Calculated properties

We ran r2SCAN+rVV10 on P63/mmc MoSe2(0001) on P-43m Cu3TaTe4(110) and found that its W_sep is 0.30 J/m2, its closest atomic contact across the interface is 2.39 angstrom and its dipole-induced potential shift at the interface is -0.19 eV.